DFT-HSE06 run on NaNbS₂ (P6̄m2), (0001) in-plane biaxial strain of -3%, no out-of-plane cell relaxation finished: calculated min. direct gap = 2.233 eV, strain-induced change in total energy = 24.70 meV atom⁻¹, average in-plane stress (tensile positive) = -7.913 GPa
M08-SO run on PbNb₂O₆ (Pmma) finished: calculated min. direct gap = 6.715 eV
DFT-HSE06 run on BaTiSn₂O₆ (P4mm) finished: calculated min. direct gap = 3.298 eV
mBJ run on Sr₂Bi₂O₂S₃ (C2/m) finished: calculated min. direct gap = 2.267 eV
DFT-r2SCAN run on FeC4N6 (P42/mnm) finished: calculated min. direct gap = 1.523 eV
RS-DDH run on Mg₃Zn₃S₂Se₄ (P3m1), at a pressure of 4 GPa finished: calculated min. direct gap = 3.329 eV
DFT-HSE06 run on CdPb₄SSe₄ (I4/m), same cell size and shape as MgPb₄SSe₄ finished: calculated min. direct gap = 1.347 eV
revPBE0 run on GeI₃ (R3̄) finished: calculated min. direct gap = 3.717 eV